First-principles data

DFT-PBE predicts that S-site Bi (BiS) (next to 3 Cd and 1 Hg) in Cd2Hg4S3Te3 (P3m1) (substituted fraction x = 1/9) (remark: doubtful: it includes the strain energy of another functional's geometry) has a substitution energy of 1.82 eV. DFT-r2SCAN predicts that Ga-site Zn (ZnGa) in GaP (gallium(III) phosphide) (P3m1) (substituted fraction x = 1/18) (remark: doubtful: it includes the strain energy of another functional's geometry) has a substitution energy of 0.89 eV. DFT-PBEsol gives Sn-site In (InSn) in SnSi5Ge6 (P3m1) (substituted fraction x = 1/4) a substitution energy of 0.09 eV. DFT-PBE gives substitutional As (AsGe) (site 1 of 2) in 4H-germanium (P6_3/mmc) (substituted fraction x = 1/32) (remark: doubtful) a substitution energy of 0.26 eV. DFT-PBEsol gives Ru-site Pt (PtRu) in NbRuAl2 (I-4m2) (substituted fraction x = 1/8) a substitution energy of -0.55 eV. PBEsol+D3(BJ) predicts that In substituting for Mg (site 2 of 3) in MgSnO2 (Pm) (1 in 6) (remark: doubtful: it includes the strain energy of another functional's geometry) has a substitution energy of 3.42 eV. DFT-r2SCAN predicts that Te-site S (STe) in cubic rubidium telluride (substituted fraction x = 1/8) has a substitution energy of 0.16 eV. SevenNet-0+D3(BJ) (machine-learned potential) predicts that Ga substituting for Ge in GeSi2N4 (Cc) (1 in 4) has a substitution energy of 0.64 eV. AM05 gives Pb substituting for Al in C15 CaAl2 (Fd-3m) (1 in 32) (remark: doubtful: it includes the strain energy of another functional's geometry) a substitution energy of 0.35 eV. DFT-r2SCAN gives Se-site Sb (SbSe) (site 3 of 3) in Cd2SeTe (P3m1) (substituted fraction x = 1/9) a substitution energy of 2.13 eV. vdW-DF-cx gives Al-site Zn (ZnAl) in Li2PdAl (F-43m) (substituted fraction x = 1/8) (remark: doubtful: it includes the strain energy of another functional's geometry) a substitution energy of 0.30 eV. DFT-r2SCAN gives Ta-site Zr (ZrTa) in Ta2O5 (tantala) (Pbam) (substituted fraction x = 1/8) a substitution energy of 1.08 eV. PET-MAD-S 1.6 (machine-learned potential) gives Zr-site Sc (ScZr) in Ba2ZrTaO6 (Fm-3m) (substituted fraction x = 1/4) a substitution energy of -1.72 eV. r²SCAN+D3(BJ) gives S-site Cl (ClS) in berndtite (tin(IV) sulfide) (P-3m1) (1-in-18 doping, with +1.6% equibiaxial strain parallel to (0001)) a substitution energy of -0.17 eV. DFT-PBE gives Sc-site In (InSc) in thortveitite (scandium disilicate) (substituted fraction x = 1/6) a substitution energy of 5.11 eV. PET-OMAD-S (machine-learned potential) predicts that W-site Ta (TaW) in WMoSe2Te2 (P3m1) (1-in-4 doping, with +2.25% equibiaxial strain parallel to (0001)) (remark: doubtful: it includes the strain energy of another functional's geometry) has a substitution energy of -1.17 eV. DFT-PBEsol predicts that Pb substituting for Ga (site 1 of 3) in InGa3N4 (P3m1) (1 in 12) has a substitution energy of 3.61 eV. DFT-PBEsol predicts that substitutional Au (AuNi) in fcc nickel (substituted fraction x = 1/27) has a substitution energy of 0.62 eV. PET-OMat-S (machine-learned potential) predicts that Al-site In (InAl) in GaAlP2 (I-42d) (substituted fraction x = 1/8) has a substitution energy of 0.94 eV. DFT-PBEsol predicts that Si-site Bi (BiSi) in willemite-II silicon nitride (I-43d) (substituted fraction x = 1/12) (remark: doubtful) has a substitution energy of 6.86 eV. SevenNet-0 (machine-learned potential) predicts that Cl-site Se (SeCl) in TlCl (thallium(I) chloride) (Cmcm) (substituted fraction x = 1/12) has a substitution energy of 1.72 eV. DFT-PBE gives Al-site Si (SiAl) in AlTaO4 (aluminium tantalate) (Cmmm) (substituted fraction x = 1/4) (remark: doubtful: it includes the strain energy of another functional's geometry) a substitution energy of 2.01 eV. DFT-PBE predicts that N-site C (CN) (site 3 of 4) in Sc5InN6 (Cmmm) (substituted fraction x = 1/12) has a substitution energy of 3.39 eV. PET-OMat-S (machine-learned potential) gives Zr-site La (LaZr) in rutile-type zirconium dioxide (substituted fraction x = 1/8) a substitution energy of 3.05 eV. MACE-MPA-0 (machine-learned potential) gives Bi-site Sb (SbBi) (7-fold site) in MnBi2Se4 (P-1) (substituted fraction x = 1/8) (remark: not the ground state) a substitution energy of 0.27 eV. r²SCAN+rVV10 gives Se-site I (ISe) (site 2 of 2) in Pd2Te2SeS (P3m1) (substituted fraction x = 1/6) a substitution energy of 0.16 eV. DFT-PBEsol predicts that Sb-site Si (SiSb) in CuPt-ordered In2AsSb (substituted fraction x = 1/7) has a substitution energy of 0.89 eV. DFT (LDA) predicts that N-site O (ON) (site 3 of 6) in Ga5AlN6 (Cm) (substituted fraction x = 1/18) (remark: doubtful: it includes the strain energy of another functional's geometry) has a substitution energy of -0.75 eV. AM05 gives As-site Ge (GeAs) (next to 1 Al and 3 Ga) in Ga2AlAs3 (Cm) (1-in-15 doping, with -1% equibiaxial strain parallel to (001)) (remark: doubtful: it includes the strain energy of another functional's geometry) a substitution energy of 1.32 eV. DFT-r2SCAN gives Ge-site Al (AlGe) in GeCS4 (I-4) (substituted fraction x = 1/5) a substitution energy of -0.80 eV. DFT-PBE predicts that Sn-site Sb (SbSn) (site 2 of 2) in SnGe2 (P3m1) (substituted fraction x = 1/8) (remark: doubtful: it includes the strain energy of another functional's geometry) has a substitution energy of 0.35 eV. DFT (LDA) predicts that Al-site Ge (GeAl) in zinc blende aluminum nitride (substituted fraction x = 1/27) (remark: doubtful: it includes the strain energy of another functional's geometry) has a substitution energy of 3.88 eV.